AuCoF$_{7}$Sn (space group Cmcm) by PBE+U => highest spin moment of any atom 2.790 μ_B
Cr4S3OBr4, sheet, +2% biaxial strain in its plane by DFT-r2SCAN => highest spin moment of any atom 3.050 μ_B
HfS$_{2}$Se$_{2}$V, two-dimensional crystal by DFT-HSE06 => highest spin moment of any atom 1.569 μ_B
Ag$_{2}$F$_{8}$Li$_{3}$Mn (space group Cm) by PBE+U => highest spin moment of any atom 3.860 μ_B
MoO$_{4}$Ta (space group P2$_{1}$/c) by DFT-PBEsol (remark: doubtful) => highest spin moment of any atom 1.438 μ_B
F$_{4}$InTi (space group P-43m) by DFT (LDA) => highest spin moment of any atom 0.962 μ_B
Cl$_{3}$CsTi (space group P6$_{3}$/mmc), (0001) in-plane biaxial strain of -1% by DFT-PBE (remark: doubtful: the k-mesh, or the interpolation on it, may be too coarse) => highest spin moment of any atom 0.895 μ_B
CoNiO$_{4}$, two-dimensional crystal, uniaxial strain ε$_{xx}$ = +2%, x ∥ shortest lattice vector by DFT-HSE06 => highest spin moment of any atom 1.029 μ_B
FFeO (space group Pmn2$_{1}$), (001) in-plane biaxial strain of -2.4% by DFT-r2SCAN => highest spin moment of any atom 3.969 μ_B, average in-plane stress (tensile positive) -4.592 GPa [experiment: unstrained FFeO (tetragonal, P42/mnm): ordered moment 4.8 μB (for Fe, neutron diffraction)]
B$_{3}$CrMgO$_{7}$ (space group Cmme) by DFT-r2SCAN => highest spin moment of any atom 2.900 μ_B
Cd$_{3}$MnSeTe$_{3}$ (space group Amm2), at 4 GPa by DFT-HSE06 => highest spin moment of any atom 4.433 μ_B
CuInMn$_{2}$O$_{6}$ (space group C2/c) by DFT-r2SCAN => highest spin moment of any atom 3.580 μ_B
Cr$_{2}$O$_{7}$Rb$_{2}$Sc$_{2}$ (space group P-3m1) by PBE+U => highest spin moment of any atom 2.570 μ_B
ordered MnS$_{0.5}$Te$_{0.5}$ (space group R-3m), uniaxially strained by +2.4% along [0001] by SCAN => highest spin moment of any atom 4.075 μ_B
Bi2CrFeO6 (space group R3) by DFT-r2SCAN => highest spin moment of any atom 4.080 μ_B
H2PbCr2As2O10 (space group C2/m) by DFT-r2SCAN => highest spin moment of any atom 2.882 μ_B